Simulation summary

Cl2 Se2 Th1 (C2/m), ε_biax = +3% in the (001) plane, all other strains zero / DD-r2SCANH / theoretical band gap: 2.8 eV
Cu1 Hf1 Ni1 Rh1 (Pmmm) / PBEsol+DMFT / theoretical band gap: 0.0 eV